DFT results

When ScHfTi2O4 (P2/m) (on the lattice of ScHfTi2N4) is calculated with HSEsol, the calculated band gap E$_{g}$ is 0.00 eV.